Computed values

GGA-PBEsol run on LaSnTe₃ [No. 14] finished: mass density = 6.94 g cm⁻³, density of states at the Fermi level = 0.12 per eV per atom
r²SCAN run on HfOs [No. 221] finished: mass density = 17.99 g cm⁻³, signed distance to the hull of all other phases (positive above) = -245 meV/atom, crystal binding energy relative to isolated atoms = 8.03 eV/atom, density of states at the Fermi level = 0.13 per eV per atom
GGA-PBEsol run on Cu₃RhCl₆ [No. 146] finished: mass density = 3.97 g cm⁻³
r2SCAN+rVV10 run on LuIrPo [No. 216] finished: mass density = 13.59 g cm⁻³, crystal binding energy relative to isolated atoms = 5.63 eV/atom, density of states at the Fermi level = 0.084 per eV per atom
r²SCAN run on Na₇AuSc₆O₁₄ [No. 2] finished: mass density = 4.24 g cm⁻³, signed distance to the hull of all other phases (positive above) = 38 meV/atom
r²SCAN run on Li₉Rh₁₁Ga₂₄ [No. 12] finished: mass density = 7.91 g cm⁻³, signed distance to the hull of all other phases (positive above) = 39 meV/atom, crystal binding energy relative to isolated atoms = 3.75 eV/atom, density of states at the Fermi level = 0.25 per eV per atom
r²SCAN run on Sr₃(BO₃)₂ [No. 167] finished: mass density = 4.26 g cm⁻³, signed distance to the hull of all other phases (positive above) = -80 meV/atom, crystal binding energy relative to isolated atoms = 6.26 eV/atom
r²SCAN run on RbKSi₂H₆ [No. 166] finished: mass density = 1.59 g cm⁻³, signed distance to the hull of all other phases (positive above) = 26 meV/atom, crystal binding energy relative to isolated atoms = 2.66 eV/atom
r²SCAN run on CsLiMoO₄ [No. 82] finished: mass density = 3.48 g cm⁻³, crystal binding energy relative to isolated atoms = 5.08 eV/atom
r2SCAN+rVV10 run on NeWS₂ [No. 187] finished: mass density = 5.86 g cm⁻³, signed distance to the hull of all other phases (positive above) = 23 meV/atom, crystal binding energy relative to isolated atoms = 4.32 eV/atom
r²SCAN run on 6R-CaSi₂ [No. 166] finished: mass density = 2.44 g cm⁻³, signed distance to the hull of all other phases (positive above) = -16 meV/atom, crystal binding energy relative to isolated atoms = 4.24 eV/atom, density of states at the Fermi level = 0.15 per eV per atom [measured: density = 2.5 g/cm³ (298 K)]
GGA-PBEsol run on PbPtS2 [P4bm] finished: mass density = 9.12 g cm⁻³, density of states at the Fermi level = 0.06 per eV per atom
r²SCAN run on bridgmanite (MgSiO₃) finished: mass density = 4.10 g cm⁻³, signed distance to the hull of all other phases (positive above) = 201 meV/atom, crystal binding energy relative to isolated atoms = 5.85 eV/atom [measured: density = 4.108 g/cm³ (orthorhombic perovskite, single crystal, 298 K)]
r2SCAN+rVV10 run on TlZnCl3 [Pnma] finished: mass density = 5.30 g cm⁻³, signed distance to the hull of all other phases (positive above) = 7 meV/atom, crystal binding energy relative to isolated atoms = 2.95 eV/atom
r²SCAN run on Os₂BeSi [No. 225] finished: mass density = 14.74 g cm⁻³, signed distance to the hull of all other phases (positive above) = 86 meV/atom, crystal binding energy relative to isolated atoms = 6.48 eV/atom, density of states at the Fermi level = 0.50 per eV per atom
r2SCAN+rVV10 run on Ca3Cu2P2S [R-3m] finished: mass density = 3.67 g cm⁻³, signed distance to the hull of all other phases (positive above) = 4 meV/atom, crystal binding energy relative to isolated atoms = 4.50 eV/atom
r²SCAN run on In₂Hf₄N₃ [No. 160] finished: mass density = 11.84 g cm⁻³, crystal binding energy relative to isolated atoms = 6.21 eV/atom, density of states at the Fermi level = 0.306 per eV per atom
GGA-PBEsol run on Sr₂Ir₂I [No. 187] finished: mass density = 7.98 g cm⁻³, density of states at the Fermi level = 0.84 per eV per atom
r²SCAN run on Rh3In5Sn2 [Fmmm] finished: mass density = 8.95 g cm⁻³, signed distance to the hull of all other phases (positive above) = 2 meV/atom, crystal binding energy relative to isolated atoms = 3.92 eV/atom, density of states at the Fermi level = 0.42 per eV per atom
r2SCAN+rVV10 run on Y₂MgOs [No. 225] finished: mass density = 7.44 g cm⁻³, signed distance to the hull of all other phases (positive above) = 72 meV/atom, crystal binding energy relative to isolated atoms = 4.90 eV/atom, density of states at the Fermi level = 0.58 per eV per atom
r²SCAN run on AcAlN₂ [No. 14] finished: mass density = 7.47 g cm⁻³, crystal binding energy relative to isolated atoms = 5.64 eV/atom
r2SCAN+rVV10 run on PbSnF₈ [No. 82] finished: mass density = 6.54 g cm⁻³, signed distance to the hull of all other phases (positive above) = 11 meV/atom, crystal binding energy relative to isolated atoms = 3.75 eV/atom
r²SCAN run on K₃LaF₆ [No. 14] finished: mass density = 3.11 g cm⁻³, signed distance to the hull of all other phases (positive above) = 64 meV/atom, crystal binding energy relative to isolated atoms = 4.70 eV/atom
r²SCAN run on InSn2TaO8 [C2/m] finished: mass density = 7.50 g cm⁻³, signed distance to the hull of all other phases (positive above) = 28 meV/atom, crystal binding energy relative to isolated atoms = 5.52 eV/atom